When an extra He atom in amorphous Ta4N5 (in one cell, at the most stable site, with nearby atoms N 2.44, N 2.44, N 2.47, N 2.49, N 2.51, N 2.51, Ta 2.59, Ta 2.71, Ta 2.76, Ta 3.08, Ta 3.18 Å away, without zero-point energy) is calculated with PBEsol on rescaled r²SCAN geometries (remark: not checked against measurements; a learned potential made the glass), the solution energy at the most stable site per atom, from He gas is 0.60 eV.
When a single N atom inserted into amorphous Ta<sub>75</sub>Si<sub>25</sub> (in a single cell, at the most stable site, nearest Ta atoms at 2.09, 2.11, 2.17, 2.18, 2.26, 2.26 Å, bare DFT energy without ZPE) is calculated with r2SCAN (remark: not checked against measurements; a learned potential made the glass), the absorption energy per atom at the most stable site relative to N<sub>2</sub> gas is -2.85 eV.
When an extra N atom in amorphous Ti35Si22N43 (in one cell, at the most stable site, with nearby atoms Si 1.75, Si 1.76, Si 1.77, Ti 2.26 Å away, without zero-point energy) is calculated with PBEsol on rescaled r²SCAN geometries (remark: not checked against measurements; a most stable site has a host atom moved to another place, and a lower one may have been missed; a learned potential made the glass), the absorption energy per atom at the most stable site relative to N<sub>2</sub> gas is -2.00 eV.
When a single F atom inserted into amorphous W<sub>4</sub>N (averaged over supercells, no ZPE correction) is calculated with r2SCAN (remark: not checked against measurements; a most stable site has a host atom moved to another place, and a lower one may have been missed; the glass itself settled at a site, which makes this unsure; a cell of the glass isn't fully settled; a learned potential made the glass), the absorption energy per atom at the most stable site relative to F<sub>2</sub> gas is -2.41 eV.
We ran PBEsol on rescaled r²SCAN geometries on a single F atom inserted into amorphous Ru<sub>37</sub>Ta<sub>37</sub>N<sub>26</sub> (averaged over supercells, no ZPE correction) (remark: not checked against measurements; a most stable site has a host atom moved to another place, and a lower one may have been missed; a learned potential made the glass) and found that its absorption energy per atom at the most stable site relative to F<sub>2</sub> gas is -3.08 eV.
When a single C atom inserted into amorphous Ir<sub>45</sub>Ta<sub>55</sub> (in a single cell, at the most stable site, nearest Ta atoms at 2.09, 2.11, 2.16, 2.20, 2.27, 2.34 Å, bare DFT energy without ZPE) is calculated with r2SCAN (remark: not checked against measurements; a learned potential made the glass), the heat of solution per atom at the most favorable site, relative to diamond is -0.91 eV.
We ran r2SCAN on a single N atom inserted into amorphous MoN (in a single cell, at the most stable site, nearest Mo atoms at 2.08, 2.10, 2.10, 2.19, 2.26, 2.34 Å, bare DFT energy without ZPE) (remark: not checked against measurements; a learned potential made the glass) and found that its absorption energy per atom at the most stable site relative to N<sub>2</sub> gas is -0.70 eV.